Relaxed structures from a DFT study of Be on Si's site at the C core of the basal 30° Shockley partial in SiC (P63mc)

They can include metastable forms and reference structures, such as a clean host or a free molecule. Learned potentials proposed many of the starting structures, and made any amorphous part.

The defect in the dipole's cell (BeC448Si447, charge -2), relaxed in r2SCAN:
896
Lattice="19.1785 -20.1684 -0.681 18.2296 20.1684 0.7312 0 0 12.3107" pbc="T T T"
Si 20.814 -2.199 0.131
C 15.402 -0.33 0.083
C 17.269 -17.957 0.192
Si 20.837 -17.332 0.196
C 20.886 -15.441 0.249
C 20.897 -5.353 0.242
Si 19.102 -4.727 0.228
C 19.053 -2.834 0.157
C 24.433 -2.8 0.184
Si 15.483 -2.214 0.192
Si 26.208 -2.137 0.196
C 15.552 -15.435 0.286
Si 19.114 -14.809 0.26
C 19.14 -12.913 0.291
C 24.501 -12.926 0.314
Si 15.584 -12.287 0.325
Si 20.926 -12.289 0.292
C 15.592 -10.405 0.325
C 20.932 -10.398 0.303
Si 17.369 -9.77 0.302
Si 22.714 -9.762 0.323
C 17.362 -7.881 0.284
C 22.706 -7.861 0.317
Si 15.581 -7.257 0.299
Si 20.917 -7.243 0.283
C 15.564 -5.379 0.272
Si 13.78 -4.749 0.313
Si 24.473 -4.696 0.278
C 13.745 -2.873 0.281
Si 10.254 -2.311 0.346
C 13.805 -12.905 0.364
C 10.257 -10.392 0.428
C 26.287 -10.403 0.384
Si 12.037 -9.771 0.376
Si 28.072 -9.771 0.45
C 12.034 -7.894 0.357
Si 10.254 -7.28 0.419
Si 26.285 -7.212 0.392
C 10.25 -5.415 0.425
C 26.281 -5.299 0.358
C 28.067 -7.855 0.476
Si 8.482 -4.78 0.497
Si 29.896 -4.7 0.543
C 8.485 -2.909 0.541
C 31.674 -5.35 0.596
C 29.94 -2.801 0.603
Si 8.671 0.241 0.603
C 3.22 -2.844 0.668
Si 5.004 -2.218 0.652
Si 31.754 -2.192 0.69
C 5.066 -0.325 0.755
C 31.88 -0.297 0.837
Si 3.326 0.313 0.781
Si 35.422 0.321 0.838
Si 30.142 0.344 0.91
C 3.423 2.204 0.874
Si 7.056 2.784 0.937
C 8.845 2.116 0.989
C 30.202 2.242 1.025
Si 33.74 2.845 0.961
C 7.089 4.687 0.995
Si 5.307 5.336 0.964
Si 7.114 7.858 1.039
Si 28.48 2.972 1.142
Si 10.698 5.288 1.116
Si 32.017 5.375 1.069
C 10.69 7.211 1.122
C 28.49 4.827 1.163
Si 26.709 5.421 1.24
C 26.708 7.297 1.232
Si 12.473 7.846 1.202
Si 28.487 7.906 1.173
C 12.464 9.753 1.214
Si 24.927 10.401 1.228
C 24.929 12.28 1.225
Si 12.473 12.921 1.247
C 24.999 2.252 1.315
Si 12.514 2.77 1.333
C 12.496 4.679 1.252
C 23.182 4.753 1.321
Si 16.071 5.342 1.321
Si 21.401 5.371 1.341
C 16.052 7.244 1.28
C 21.384 7.264 1.308
Si 17.825 7.872 1.302
Si 23.153 7.897 1.284
C 17.818 9.764 1.291
C 23.15 9.776 1.266
Si 14.248 10.386 1.26
Si 19.596 10.398 1.292
C 14.253 12.29 1.281
C 19.604 12.292 1.3
Si 17.828 12.914 1.308
Si 23.161 12.911 1.271
C 17.853 14.805 1.34
C 23.175 14.792 1.302
Si 16.083 15.437 1.339
Si 21.414 15.433 1.338
Si 25.072 0.353 1.436
C 14.338 2.186 1.415
C 19.707 2.216 1.425
Si 17.911 2.833 1.421
Si 23.221 2.864 1.37
C 17.865 4.725 1.355
C 16.133 17.334 1.4
Si 17.925 17.964 1.418
C 23.344 -0.297 1.525
Si 19.804 0.32 1.533
C 18.002 19.859 1.496
C 18.064 -0.321 1.572
Si 14.44 0.289 1.587
C 19.93 -17.959 1.721
Si 18.168 -17.329 1.739
C 16.397 -2.848 1.731
C 21.731 -2.822 1.694
Si 18.146 -2.208 1.684
Si 23.499 -2.181 1.688
C 12.656 -0.352 1.69
C 18.214 -15.439 1.794
Si 16.447 -14.805 1.824
Si 21.795 -14.816 1.797
C 21.818 -12.916 1.828
Si 18.252 -12.289 1.835
C 18.26 -10.402 1.84
Si 20.038 -9.767 1.838
C 14.695 -7.883 1.847
C 20.031 -7.872 1.824
Si 18.246 -7.25 1.816
C 18.226 -5.366 1.78
C 23.582 -5.334 1.819
Si 16.438 -4.736 1.792
Si 21.78 -4.717 1.775
C 27.208 -2.721 1.816
Si 12.828 -2.227 1.805
C 16.47 -12.913 1.855
Si 12.924 -12.273 1.914
Si 23.608 -12.295 1.85
C 12.928 -10.399 1.907
C 23.609 -10.396 1.869
Si 14.702 -9.769 1.867
Si 25.394 -9.761 1.913
C 25.388 -7.847 1.92
Si 12.913 -7.262 1.884
Si 23.597 -7.23 1.861
C 12.895 -5.384 1.869
Si 11.115 -4.753 1.947
Si 27.191 -4.655 1.903
Si 9.365 -9.772 1.976
C 9.363 -7.9 1.964
Si 7.591 -7.273 2.024
Si 28.966 -7.225 2.033
C 7.598 -5.402 2.048
C 11.068 -2.84 1.961
C 28.976 -5.317 2.051
Si 5.842 -4.747 2.107
Si 7.669 -2.256 2.12
Si 29.052 -2.16 2.144
Si 32.582 -4.723 2.159
C 5.875 -2.856 2.167
C 32.633 -2.825 2.228
Si 2.351 -2.208 2.217
C 7.816 -0.366 2.207
Si 34.433 -2.202 2.267
C 2.417 -0.313 2.297
Si 0.668 0.319 2.318
Si 6.028 0.286 2.283
Si 27.635 0.55 2.347
C 34.521 -0.306 2.366
Si 32.763 0.329 2.402
C 6.123 2.176 2.445
Si 4.348 2.819 2.43
C 29.274 -0.293 2.455
C 32.845 2.219 2.496
C 4.393 4.714 2.487
Si 9.783 2.72 2.615
Si 31.093 2.861 2.566
C 9.79 4.646 2.623
C 31.125 4.75 2.615
Si 8.004 5.305 2.558
C 8.007 7.222 2.584
C 27.62 2.368 2.705
Si 29.37 5.419 2.694
C 29.376 7.295 2.704
Si 9.795 7.845 2.651
C 9.787 9.756 2.678
Si 11.57 10.39 2.744
Si 25.851 2.918 2.824
C 25.827 4.791 2.797
Si 13.39 5.32 2.792
Si 24.053 5.397 2.844
C 13.375 7.229 2.756
C 18.721 7.255 2.848
C 24.043 7.282 2.82
Si 15.152 7.86 2.807
Si 20.492 7.883 2.845
Si 25.817 7.905 2.777
C 15.144 9.758 2.805
C 20.486 9.77 2.829
C 25.815 9.776 2.759
Si 16.925 10.392 2.828
Si 22.262 10.403 2.81
C 11.569 12.301 2.771
C 16.932 12.291 2.842
C 22.268 12.291 2.812
Si 15.153 12.913 2.83
Si 20.497 12.915 2.84
C 11.605 2.135 2.888
C 22.357 2.23 2.929
Si 15.23 2.816 2.942
Si 20.573 2.846 2.95
C 15.19 4.711 2.862
C 20.527 4.736 2.891
Si 18.741 5.358 2.887
C 15.179 14.808 2.862
C 20.517 14.802 2.871
Si 18.752 15.436 2.889
C 18.795 17.33 2.947
C 26.055 -0.247 2.99
Si 22.445 0.335 3.045
C 17.038 2.205 2.971
C 15.405 -0.335 3.125
C 20.703 -0.311 3.091
Si 17.145 0.308 3.084
C 19.053 -2.834 3.238
Si 20.812 -2.198 3.212
C 17.269 -17.957 3.269
Si 20.839 -17.333 3.272
C 20.887 -15.442 3.327
Si 19.115 -14.809 3.337
C 15.564 -5.378 3.346
C 20.897 -5.354 3.321
Si 19.102 -4.727 3.308
C 13.744 -2.869 3.334
C 24.449 -2.787 3.261
Si 15.488 -2.22 3.256
Si 26.235 -2.118 3.28
Si 11.797 0.249 3.289
C 15.552 -15.435 3.363
C 13.806 -12.905 3.442
C 19.14 -12.914 3.368
C 24.499 -12.923 3.391
Si 15.585 -12.287 3.401
Si 20.926 -12.29 3.369
C 15.592 -10.405 3.4
C 20.932 -10.398 3.38
Si 17.369 -9.77 3.379
Si 22.714 -9.764 3.401
C 12.033 -7.895 3.435
C 17.362 -7.88 3.361
C 22.706 -7.862 3.395
Si 15.581 -7.257 3.376
Si 20.917 -7.243 3.362
C 26.283 -5.299 3.434
Si 13.78 -4.752 3.385
Si 24.479 -4.69 3.355
C 10.256 -10.391 3.506
C 26.288 -10.403 3.461
Si 12.037 -9.772 3.453
Si 28.072 -9.77 3.527
Si 10.254 -7.283 3.488
Si 26.285 -7.212 3.468
C 10.249 -5.418 3.497
C 28.067 -7.854 3.553
Si 8.479 -4.787 3.587
Si 29.894 -4.701 3.626
Si 10.235 -2.314 3.604
C 31.673 -5.35 3.674
C 8.475 -2.918 3.65
C 3.22 -2.844 3.74
C 29.936 -2.803 3.694
Si 5.004 -2.219 3.723
Si 31.749 -2.188 3.775
C 5.08 -0.325 3.798
Si 3.332 0.312 3.838
Si 8.597 0.261 3.848
C 31.86 -0.293 3.933
Si 35.424 0.321 3.917
C 3.426 2.203 3.949
Si 30.102 0.352 4.005
Si 7.041 2.799 4.023
Si 33.74 2.846 4.039
Si 5.303 5.341 4.043
C 8.812 2.139 4.084
C 30.205 2.24 4.109
C 7.082 4.696 4.075
Si 32.018 5.375 4.147
Si 7.113 7.858 4.118
C 10.219 -0.508 4.164
Si 28.474 2.928 4.229
C 28.486 4.802 4.245
Si 10.7 5.291 4.195
C 10.69 7.213 4.198
C 12.503 4.689 4.323
Si 26.711 5.415 4.318
C 26.709 7.294 4.309
Si 12.473 7.848 4.28
Si 28.487 7.908 4.251
C 12.464 9.754 4.291
C 23.15 9.776 4.343
Si 14.248 10.387 4.338
Si 24.927 10.402 4.306
C 24.93 12.281 4.302
Si 12.472 12.921 4.325
Si 23.161 12.911 4.347
C 24.999 2.262 4.389
Si 12.531 2.787 4.424
Si 23.222 2.865 4.446
C 17.864 4.725 4.433
C 23.182 4.754 4.398
Si 16.07 5.343 4.402
Si 21.402 5.372 4.418
C 16.052 7.244 4.358
C 21.384 7.265 4.386
Si 17.825 7.872 4.38
Si 23.153 7.897 4.361
C 17.818 9.765 4.369
Si 19.596 10.398 4.37
C 14.253 12.291 4.359
C 19.604 12.292 4.378
Si 17.829 12.914 4.386
C 17.854 14.804 4.418
C 23.175 14.792 4.376
Si 16.083 15.437 4.417
Si 21.413 15.433 4.414
Si 25.112 0.37 4.497
C 14.357 2.19 4.488
C 19.705 2.215 4.504
Si 17.909 2.832 4.502
C 16.133 17.333 4.478
Si 17.925 17.964 4.496
C 23.365 -0.288 4.586
Si 19.795 0.319 4.611
C 18.002 19.859 4.576
C 12.844 -0.364 4.741
C 18.047 -0.32 4.651
Si 14.533 0.292 4.66
C 19.933 -17.96 4.798
Si 18.169 -17.33 4.817
C 16.386 -2.843 4.809
C 21.735 -2.82 4.769
Si 18.139 -2.207 4.762
Si 23.504 -2.174 4.761
C 18.215 -15.44 4.871
Si 16.447 -14.805 4.902
Si 21.792 -14.812 4.876
C 16.47 -12.913 4.933
C 21.817 -12.914 4.906
Si 18.252 -12.289 4.912
Si 23.607 -12.295 4.929
C 18.259 -10.402 4.918
C 23.61 -10.396 4.947
Si 14.707 -9.774 4.945
Si 20.038 -9.767 4.916
C 14.706 -7.895 4.925
C 20.03 -7.872 4.902
Si 18.244 -7.25 4.894
Si 23.598 -7.23 4.937
C 12.928 -5.421 4.946
C 18.223 -5.364 4.858
C 23.583 -5.334 4.893
Si 16.433 -4.733 4.872
Si 21.783 -4.715 4.851
C 27.198 -2.731 4.897
Si 12.878 -2.253 4.888
Si 12.924 -12.273 4.991
C 12.929 -10.398 4.985
Si 25.395 -9.76 4.991
C 9.366 -7.891 5.043
C 25.388 -7.846 4.997
Si 12.929 -7.281 4.962
Si 11.155 -4.831 5.023
Si 27.189 -4.658 4.982
C 11.169 -3.006 5.028
Si 9.366 -9.768 5.055
Si 7.59 -7.274 5.104
Si 28.965 -7.227 5.111
C 7.591 -5.405 5.129
C 28.974 -5.321 5.129
Si 5.833 -4.753 5.186
Si 32.584 -4.725 5.236
C 5.845 -2.869 5.246
Si 7.61 -2.247 5.205
Si 29.022 -2.148 5.223
C 32.637 -2.828 5.303
Si 2.358 -2.208 5.296
Si 34.435 -2.202 5.343
C 7.618 -0.357 5.305
C 2.438 -0.313 5.373
C 34.527 -0.306 5.441
Si 0.678 0.317 5.395
Si 5.936 0.303 5.375
C 29.162 -0.263 5.516
Si 32.775 0.33 5.471
C 6.101 2.19 5.526
Si 4.339 2.83 5.511
C 32.848 2.22 5.573
Si 31.097 2.864 5.64
C 4.387 4.721 5.566
Si 8.007 5.306 5.637
Si 9.81 2.731 5.691
C 9.796 4.654 5.7
C 31.126 4.751 5.691
C 8.008 7.223 5.662
Si 9.795 7.846 5.73
C 27.591 2.372 5.778
Si 29.371 5.421 5.763
C 13.375 7.233 5.833
C 29.377 7.296 5.778
C 9.787 9.757 5.755
C 25.816 9.778 5.837
Si 11.57 10.389 5.822
C 11.57 12.301 5.849
C 10.252 -0.51 5.897
C 11.639 2.153 5.947
Si 25.836 2.929 5.899
C 15.189 4.714 5.942
C 25.822 4.797 5.877
Si 13.388 5.322 5.877
Si 24.049 5.401 5.922
C 18.721 7.255 5.925
C 24.042 7.284 5.898
Si 15.152 7.861 5.885
Si 20.492 7.883 5.922
Si 25.817 7.906 5.854
C 15.144 9.759 5.882
C 20.486 9.77 5.907
Si 16.925 10.392 5.906
Si 22.263 10.403 5.887
C 16.932 12.291 5.92
C 22.269 12.292 5.89
Si 15.154 12.913 5.908
Si 20.498 12.916 5.917
C 15.18 14.807 5.94
C 20.519 14.803 5.949
C 25.949 -0.284 6.046
C 22.361 2.23 6.006
Si 15.224 2.816 6.032
Si 20.575 2.845 6.028
C 20.528 4.736 5.968
Si 18.741 5.357 5.965
Si 18.753 15.437 5.966
C 18.799 17.331 6.025
Si 22.455 0.335 6.113
Si 27.59 0.554 6.141
C 17.036 2.207 6.053
C 15.405 -0.326 6.234
C 20.709 -0.311 6.164
Si 11.892 0.252 6.236
Si 17.14 0.309 6.181
C 17.269 -17.957 6.347
C 19.053 -2.833 6.313
C 24.433 -2.8 6.34
Si 15.483 -2.211 6.347
Si 20.814 -2.198 6.287
Si 20.839 -17.333 6.351
C 15.552 -15.435 6.441
C 20.887 -15.442 6.405
Si 19.115 -14.809 6.415
C 19.14 -12.914 6.446
Si 20.926 -12.29 6.447
C 17.362 -7.88 6.44
Si 20.917 -7.243 6.439
C 15.563 -5.378 6.427
C 20.897 -5.353 6.397
Si 19.102 -4.726 6.384
Si 24.473 -4.696 6.433
C 13.744 -2.867 6.433
Si 26.208 -2.137 6.352
C 13.805 -12.905 6.52
C 24.5 -12.926 6.469
Si 15.584 -12.287 6.481
C 15.592 -10.404 6.481
C 20.932 -10.398 6.458
C 26.287 -10.401 6.538
Si 12.037 -9.771 6.532
Si 17.368 -9.77 6.458
Si 22.714 -9.763 6.479
C 12.033 -7.893 6.513
C 22.706 -7.861 6.472
Si 15.581 -7.256 6.455
Si 26.285 -7.212 6.547
C 26.281 -5.299 6.514
Si 13.78 -4.744 6.47
Si 10.26 -2.306 6.506
C 10.257 -10.392 6.584
Si 28.072 -9.77 6.605
C 28.067 -7.855 6.632
Si 10.255 -7.277 6.576
C 10.252 -5.411 6.582
Si 8.485 -4.778 6.655
Si 29.896 -4.7 6.698
C 8.489 -2.905 6.695
C 31.674 -5.35 6.752
C 3.221 -2.844 6.823
C 29.94 -2.801 6.759
Si 5.006 -2.219 6.81
Si 31.754 -2.192 6.845
Si 8.684 0.25 6.758
C 5.077 -0.326 6.911
Si 3.332 0.312 6.936
C 31.88 -0.297 6.992
Si 35.423 0.321 6.994
C 3.425 2.203 7.03
Si 30.142 0.344 7.066
C 8.847 2.118 7.144
Si 7.063 2.784 7.096
Si 33.74 2.845 7.117
Si 5.308 5.336 7.12
C 30.202 2.242 7.181
C 7.088 4.687 7.151
Si 32.017 5.375 7.225
Si 7.113 7.859 7.196
Si 28.48 2.972 7.297
C 28.49 4.827 7.318
Si 10.699 5.292 7.279
C 10.689 7.216 7.277
Si 28.487 7.906 7.328
C 12.498 4.694 7.4
Si 26.709 5.421 7.396
C 16.052 7.245 7.436
C 26.708 7.297 7.387
Si 12.472 7.847 7.359
Si 23.152 7.897 7.439
C 12.465 9.755 7.369
C 17.818 9.765 7.447
C 23.15 9.776 7.421
Si 14.248 10.387 7.416
Si 19.596 10.398 7.447
Si 24.927 10.401 7.384
C 14.254 12.291 7.437
C 24.929 12.279 7.38
Si 12.473 12.921 7.403
Si 23.161 12.911 7.427
C 24.999 2.252 7.47
Si 12.5 2.775 7.528
Si 23.221 2.864 7.526
C 17.865 4.726 7.51
C 23.182 4.753 7.476
Si 16.07 5.343 7.48
Si 21.401 5.371 7.496
C 21.384 7.264 7.464
Si 17.825 7.873 7.458
C 19.604 12.292 7.455
Si 17.829 12.914 7.464
C 17.853 14.805 7.495
C 23.175 14.792 7.458
Si 16.083 15.437 7.494
Si 21.414 15.433 7.494
Si 25.072 0.353 7.592
C 14.338 2.193 7.57
C 19.707 2.216 7.581
Si 17.91 2.833 7.58
C 16.133 17.334 7.556
Si 17.925 17.964 7.573
C 18.06 -0.321 7.728
C 23.343 -0.297 7.681
Si 19.801 0.32 7.688
C 18.002 19.859 7.652
C 21.731 -2.822 7.849
Si 18.143 -2.207 7.84
Si 23.499 -2.181 7.843
C 12.686 -0.339 7.823
Si 14.415 0.288 7.751
C 19.931 -17.959 7.876
Si 18.168 -17.329 7.895
C 18.215 -15.44 7.949
C 18.226 -5.365 7.935
Si 16.437 -4.733 7.948
Si 21.78 -4.717 7.93
C 16.394 -2.846 7.886
Si 16.447 -14.805 7.979
Si 21.796 -14.816 7.953
C 16.471 -12.913 8.01
C 21.818 -12.916 7.984
Si 18.252 -12.289 7.99
Si 23.608 -12.295 8.006
C 18.26 -10.402 7.995
C 23.609 -10.395 8.024
Si 14.702 -9.768 8.023
Si 20.038 -9.767 7.993
C 14.694 -7.881 8.003
C 20.031 -7.872 7.98
Si 12.912 -7.256 8.04
Si 18.246 -7.25 7.972
Si 23.597 -7.23 8.016
C 12.894 -5.379 8.023
C 23.582 -5.334 7.974
C 27.208 -2.721 7.971
Si 12.82 -2.172 7.97
Si 12.924 -12.273 8.07
C 12.928 -10.399 8.062
Si 9.365 -9.771 8.131
Si 25.394 -9.761 8.069
C 9.363 -7.899 8.119
C 25.388 -7.847 8.075
Si 11.117 -4.734 8.106
Si 27.191 -4.655 8.059
C 11.067 -2.821 8.118
Si 7.592 -7.272 8.179
Si 28.966 -7.226 8.189
C 7.6 -5.402 8.202
C 28.976 -5.317 8.206
Si 5.845 -4.745 8.263
Si 32.582 -4.723 8.315
C 5.879 -2.854 8.322
Si 7.68 -2.254 8.283
Si 29.052 -2.16 8.299
C 32.633 -2.825 8.383
Si 2.352 -2.208 8.373
Si 34.433 -2.202 8.422
C 7.838 -0.365 8.362
Si 6.045 0.286 8.441
C 2.419 -0.313 8.451
C 34.521 -0.306 8.521
Si 0.67 0.319 8.473
Si 27.635 0.55 8.502
C 29.274 -0.293 8.61
Si 32.763 0.329 8.558
C 6.127 2.176 8.601
Si 4.352 2.818 8.586
C 4.394 4.714 8.643
C 32.845 2.219 8.651
Si 31.093 2.861 8.721
Si 8.006 5.308 8.714
C 8.004 7.227 8.739
Si 9.822 2.711 8.782
C 9.78 4.656 8.777
C 31.125 4.749 8.77
Si 29.37 5.419 8.85
Si 9.793 7.845 8.807
C 9.787 9.757 8.834
C 27.62 2.369 8.86
C 13.375 7.231 8.913
C 29.377 7.295 8.859
Si 25.817 7.905 8.932
C 25.816 9.777 8.915
Si 11.57 10.389 8.9
C 11.57 12.301 8.927
C 11.589 2.162 9.021
Si 25.851 2.918 8.98
C 15.189 4.711 9.018
C 20.527 4.736 9.047
C 25.827 4.791 8.953
Si 13.386 5.317 8.951
Si 18.74 5.357 9.043
Si 24.053 5.397 8.999
C 18.721 7.255 9.003
C 24.043 7.282 8.976
Si 15.151 7.86 8.963
Si 20.491 7.883 9
C 15.144 9.759 8.96
C 20.486 9.77 8.985
Si 16.924 10.392 8.983
Si 22.262 10.403 8.965
C 16.932 12.291 8.997
C 22.268 12.291 8.968
Si 15.153 12.913 8.985
Si 20.497 12.915 8.995
C 15.179 14.808 9.017
C 20.518 14.802 9.027
Si 18.752 15.436 9.044
C 26.055 -0.247 9.145
C 17.037 2.205 9.127
C 22.357 2.23 9.084
Si 15.223 2.81 9.1
Si 20.573 2.846 9.106
C 18.796 17.33 9.102
C 20.7 -0.311 9.246
Si 17.134 0.308 9.241
Si 22.443 0.335 9.2
C 15.402 -0.336 9.281
C 17.269 -17.957 9.424
Si 20.84 -17.334 9.427
C 19.051 -2.834 9.393
C 24.449 -2.787 9.416
Si 15.479 -2.214 9.411
Si 20.811 -2.198 9.367
Si 26.235 -2.118 9.435
C 15.552 -15.435 9.518
C 20.887 -15.442 9.482
Si 19.115 -14.809 9.492
C 19.14 -12.914 9.524
C 24.498 -12.922 9.547
Si 20.926 -12.29 9.524
C 20.932 -10.398 9.535
Si 17.368 -9.77 9.534
C 17.362 -7.88 9.516
Si 15.58 -7.255 9.531
Si 20.917 -7.243 9.517
C 15.562 -5.376 9.501
C 20.896 -5.354 9.476
Si 13.778 -4.741 9.538
Si 19.101 -4.726 9.463
Si 24.478 -4.69 9.51
C 13.74 -2.864 9.487
Be 11.795 0.233 9.462
C 13.806 -12.905 9.597
Si 15.585 -12.286 9.556
C 15.592 -10.404 9.555
C 26.287 -10.401 9.617
Si 12.037 -9.77 9.608
Si 22.714 -9.763 9.556
C 12.034 -7.894 9.59
C 22.705 -7.862 9.55
Si 10.255 -7.278 9.642
Si 26.285 -7.212 9.624
C 10.25 -5.416 9.65
C 26.283 -5.299 9.59
C 10.257 -10.39 9.662
Si 28.072 -9.77 9.683
C 28.067 -7.854 9.709
Si 8.483 -4.78 9.742
C 31.673 -5.351 9.83
Si 29.894 -4.701 9.781
C 8.479 -2.922 9.805
C 29.936 -2.803 9.849
Si 10.241 -2.257 9.777
C 3.222 -2.843 9.895
Si 5.008 -2.218 9.879
Si 31.749 -2.188 9.93
C 5.083 -0.325 9.951
Si 3.335 0.312 9.991
Si 8.634 0.26 10.019
C 31.86 -0.293 10.088
Si 35.425 0.321 10.071
C 3.427 2.203 10.104
Si 30.102 0.352 10.161
C 8.809 2.148 10.241
Si 7.048 2.8 10.178
Si 33.74 2.846 10.194
C 7.079 4.699 10.23
Si 5.304 5.342 10.198
C 30.205 2.24 10.265
Si 10.704 5.284 10.344
Si 32.018 5.375 10.302
Si 7.112 7.859 10.273
C 10.207 -0.511 10.376
Si 28.474 2.928 10.384
C 28.486 4.802 10.4
C 10.69 7.212 10.354
Si 12.472 7.845 10.436
Si 28.487 7.909 10.406
C 12.465 9.753 10.447
C 24.998 2.261 10.544
Si 12.502 2.74 10.524
C 12.503 4.679 10.481
Si 26.711 5.416 10.474
C 16.051 7.244 10.514
C 21.384 7.265 10.541
C 26.709 7.294 10.465
Si 17.824 7.872 10.535
Si 23.153 7.897 10.516
C 17.818 9.764 10.524
C 23.15 9.776 10.499
Si 14.248 10.386 10.493
Si 19.596 10.398 10.525
Si 24.927 10.402 10.461
C 14.253 12.291 10.514
C 19.604 12.292 10.533
C 24.93 12.281 10.456
Si 12.473 12.921 10.48
Si 17.829 12.914 10.541
Si 23.162 12.912 10.502
C 23.176 14.793 10.531
C 14.35 2.183 10.64
Si 23.222 2.865 10.601
C 17.863 4.724 10.589
C 23.182 4.754 10.553
Si 16.068 5.34 10.556
Si 21.401 5.372 10.573
C 17.854 14.804 10.573
Si 16.083 15.437 10.572
Si 21.415 15.433 10.569
C 16.133 17.333 10.633
C 23.364 -0.289 10.741
Si 25.112 0.37 10.652
C 19.704 2.215 10.66
Si 17.907 2.83 10.656
Si 17.925 17.964 10.651
C 18.003 19.859 10.73
C 18.043 -0.32 10.807
Si 14.489 0.28 10.803
Si 19.791 0.319 10.767
C 21.735 -2.82 10.924
Si 18.136 -2.207 10.917
Si 23.504 -2.174 10.916
C 12.843 -0.393 10.915
C 19.933 -17.96 10.953
Si 18.169 -17.33 10.972
C 18.215 -15.44 11.027
Si 21.791 -14.811 11.031
Si 18.244 -7.25 11.049
C 18.222 -5.364 11.013
C 23.583 -5.334 11.049
Si 16.432 -4.732 11.025
Si 21.782 -4.715 11.006
C 16.383 -2.843 10.965
Si 12.873 -2.226 11.039
Si 16.447 -14.805 11.057
C 16.47 -12.913 11.088
C 21.816 -12.913 11.062
Si 12.924 -12.272 11.146
Si 18.252 -12.289 11.068
Si 23.607 -12.295 11.084
C 12.929 -10.398 11.14
C 18.259 -10.402 11.073
C 23.609 -10.395 11.102
Si 14.707 -9.774 11.1
Si 20.038 -9.767 11.071
Si 25.395 -9.76 11.146
C 14.706 -7.895 11.08
C 20.029 -7.872 11.057
Si 12.929 -7.278 11.116
Si 23.598 -7.23 11.092
C 12.928 -5.419 11.1
Si 27.189 -4.658 11.137
C 27.198 -2.731 11.052
Si 9.366 -9.767 11.209
C 9.366 -7.892 11.197
C 25.388 -7.846 11.153
Si 11.155 -4.823 11.175
C 11.17 -3.007 11.188
Si 7.591 -7.273 11.258
Si 28.965 -7.227 11.266
C 7.592 -5.407 11.283
C 28.974 -5.321 11.285
Si 5.835 -4.75 11.341
Si 32.584 -4.725 11.392
C 5.847 -2.867 11.402
Si 7.615 -2.239 11.353
Si 29.022 -2.148 11.378
C 32.638 -2.828 11.459
Si 2.359 -2.208 11.45
Si 34.435 -2.202 11.498
C 2.437 -0.312 11.527
C 7.604 -0.35 11.466
Si 0.678 0.317 11.55
Si 5.931 0.306 11.531
C 34.527 -0.306 11.596
Si 32.775 0.33 11.626
C 29.162 -0.263 11.671
C 6.098 2.194 11.681
C 32.848 2.22 11.728
Si 4.338 2.832 11.666
C 4.386 4.723 11.721
Si 9.806 2.726 11.832
Si 31.097 2.864 11.795
C 31.126 4.751 11.847
Si 8.008 5.305 11.789
C 8.007 7.223 11.817
C 27.591 2.372 11.933
C 9.796 4.652 11.855
Si 29.371 5.422 11.919
C 29.377 7.296 11.933
Si 9.795 7.843 11.883
C 9.787 9.756 11.911
C 25.822 4.797 12.032
Si 13.385 5.311 12.022
C 13.374 7.227 11.992
Si 15.15 7.859 12.041
Si 25.817 7.906 12.009
C 15.143 9.757 12.038
C 25.816 9.779 11.992
Si 11.57 10.389 11.977
Si 22.263 10.404 12.043
C 11.57 12.3 12.004
C 22.269 12.292 12.045
C 10.226 -0.523 12.088
C 11.631 2.148 12.098
Si 25.836 2.929 12.054
C 15.187 4.708 12.098
C 20.528 4.735 12.124
Si 18.741 5.357 12.119
Si 24.049 5.4 12.077
C 18.721 7.254 12.081
C 24.042 7.284 12.053
Si 20.492 7.883 12.078
C 20.486 9.77 12.062
Si 16.924 10.391 12.061
C 16.932 12.29 12.075
Si 15.153 12.913 12.063
Si 20.498 12.916 12.073
C 15.18 14.806 12.095
C 20.519 14.803 12.104
Si 18.753 15.436 12.122
C 25.949 -0.284 12.201
C 17.034 2.205 12.208
C 22.361 2.23 12.161
Si 15.22 2.809 12.17
Si 20.575 2.845 12.182
C 18.799 17.331 12.18
C 20.709 -0.311 12.319
Si 11.864 0.249 12.304
Si 17.136 0.308 12.337
Si 22.455 0.335 12.267
Si 27.59 0.554 12.297
